{"formula": "a-Al2O3", "case": "reaction Al-O + HF → Al-F + H-O of one molecule with one Al-O bond, at the bond with the most stable TS found", "xc": "rev-vdW-DF2 on r2SCAN+rVV10 geometries", "remark": "barely checked against measurements; a learned potential made the glass; probably about 0.2 eV too low, to judge by coupled cluster on molecules; the search is unsure in glasses with a metal; the molecule may have easier ways to react; includes the molecule's move from another atom, where it may react more easily", "activation barrier (from the molecule's lowest state beside the bond) [eV]": 0.07}
{"formula": "C", "sg": "No. 227", "case": "equitriaxial tensile stress state", "xc": "HSE06 on r2SCAN geometries", "remark": "not checked against measurements", "ideal hydrostatic tensile strength (estimated at r2SCAN's peak strain) [GPa]": 89.6}
{"formula": "hydroxylated (-111) face of monoclinic-phase HfO2 bearing 2.3 terminal and 2.3 bridging OH groups per square nanometer", "case": "W atom (in F5W; bonded to 5 F, and to 2 O of the surface) of the adsorbed product of the step O-H* + WF6 → O-WF5* + HF, surface coverage 0.76 nm⁻²", "xc": "r2SCAN ΔSCF on r2SCAN+rVV10 geometries", "remark": "its lab check passed, but had no case like this; its calibration, in a metal, may not carry over; the product may have lower forms; less sure, as electrons probably drifted into a level that the hole pulls down; functionals disagree widely; less sure for a transition metal in a compound", "core-level W 4f7/2 binding energy (from the vacuum level of the adsorbate-free surface, calibrated to one measured line) [eV]": 41.63}
{"formula": "reaction Rh(acac)(CO)2* + O* → Rh(CH3C(O)CHC(CH2)O)(CO)2* + OH* on Rh(211)", "case": "acac: acetylacetonate", "xc": "RPBE//rev-vdW-DF2", "remark": "this method puts whole depositions too far uphill", "reaction energy (each species adsorbed separately) [eV]": -0.11}
{"formula": "bare W(110)", "case": "reaction [C6H4N3]H* + HfCp(NMe2)3 → [C6H4N3]Hf(C5H5)(NMe2)2* + HNMe2 (HfCp(NMe2)3 = (cyclopentadienyl)tris(dimethylamido)hafnium) at a full inhibitor layer of benzotriazole (bound by benzotriazole → C6H5N3*; 2.0 per nm²), 1.48 nm² cell, gas at 10 Pa", "xc": "transition-state theory on rev-vdW-DF2//r2SCAN+rVV10", "remark": "not checked against measurements; a spectator ligand has slipped on or left its metal; from a constrained structure, not a true saddle; with estimated vibrations", "Arrhenius activation energy of the reaction from the adsorbed state (250 °C) [eV]": 1.08, "log10 of the rate constant of the reaction from the adsorbed state in s⁻¹ (250 °C)": -2.2, "log10 of the reaction probability per collision (250 °C)": -12.4}
{"formula": "hydroxylated monoclinic ZrO2(-111), with 4.5 bridging OH per nm²", "case": "C atom (in C5HF6O2; bonded to O and 2 C; one of 2 alike) of reacted hexafluoroacetylacetone (enol) (split into C5HF6O2 (on Zr) and H (on O)), coverage 0.75 per nm²", "xc": "PBEsol ΔSCF on r2SCAN+rVV10 geometries", "remark": "not checked against measurements; other products may be lower; less sure, as electrons probably drifted into a level that the hole pulls down", "core-level C 1s binding-energy shift (relative to C bonded to O and 2 C in gaseous Hhfac, 1.23, 1.43 and 1.54 Å from its heavy neighbours) [eV]": -1.82}
{"formula": "bare Cu(111) slab", "case": "inhibitor layer of 1-hexene (bound by BuCHCH2 → C6H11* + ½ H2), A = 1.48 nm² per cell", "xc": "rev-vdW-DF2//r2SCAN+rVV10", "remark": "r2SCAN+rVV10 missed its lab check on layers' densities and losses; the full layer is unfavourable at 200 °C and 100 Pa", "reaction energy per added molecule (from 2 to 2.7 per nm²) [eV]": 0.20, "reaction energy per added molecule (from 2.7 to 3.4 per nm²) [eV]": 0.67}
{"formula": "Mo(110), with half a layer of O in threefold hollows (2×1)", "case": "B atom (bonded to 4 H and B; 2.5 Å above the adsorbate-free surface's top heavy atom) of intact adsorbed B2H6, coverage 0.89 per nm²", "xc": "r2SCAN+rVV10", "remark": "at best metastable, as a reacted form is lower", "shortest bond length B-H [Å]": 1.19, "longest bond length B-H [Å]": 1.32, "bond length B-B [Å]": 1.73}
{"formula": "brookite TiO2 with 2 Pb for Ti and 2 O vacancies in 8 formula units", "case": "lowest arrangement found, stress-free", "xc": "PBEsol", "remark": "the same calculation in r2SCAN+rVV10 missed its lab check; the rutile cell is probably only metastable; the rutile cell is partly reconstructed; the brookite cell is probably only metastable; the brookite cell is partly reconstructed; these methods wrongly put other TiO2 phases below rutile; the brookite cell's phonons weren't tested", "energy relative to the rutile phase [meV per formula unit]": -125.0}
{"formula": "gas-phase reaction HfCpCl3 + SiH(OSiH3)3 → HfHCl3 + Si(OSiH3)3(cyclo[CHCHCHCHCH])", "case": "second reactant: a molecular model of a hydride; surface modeled: silica", "xc": "ωB97X-D3(BJ)", "Hf-H distance (new bond in the first product) [Å]": 1.83, "Hf-H Mayer bond order (new bond in the first product)": 0.98, "Hirshfeld charge on the Hf in the first product [e]": 0.66, "Si-C distance (new bond in the second product) [Å]": 1.87, "Si-C Mayer bond order (new bond in the second product)": 0.98, "Hirshfeld charge on the Si at the reaction site in the second product [e]": 0.56}
{"formula": "Al0.25Ga0.75N with Si3N4 films on its polar faces", "case": "N atom (bonded to 1 H at 1.02 Å and 2 Si at 1.77 to 1.80 Å; 1.8 Å into the amorphous Si3N4 from the interface at the N face (000-1) of Al0.25Ga0.75N) in a stack", "xc": "PBEsol ΔSCF on HSE06 geometries", "remark": "atoms' shifts narrowly missed their lab check; one small model of the interface; includes this model's interface dipole", "core-level N 1s binding-energy shift (relative to the mean line inside the Al0.25Ga0.75N) [eV]": 0.74, "initial-state part of the N 1s shift (relative to the mean line inside the Al0.25Ga0.75N) [eV]": 0.01, "final-state (screening) part of the N 1s shift (relative to the mean line inside the Al0.25Ga0.75N) [eV]": 0.73}
{"formula": "bare Ru(0001) slab", "case": "WCl5 adsorbed, A = 1.01 nm² per cell", "xc": "r2SCAN+rVV10", "shortest distance from the molecule's W to the surface's Ru [Å]": 2.47, "shortest distance from the molecule's Cl to the surface's Ru [Å]": 2.40, "elongation of the molecule's most stretched W-Cl bond on adsorption [%]": 14, "net Bader charge of the adsorbed molecule [e]": -0.90}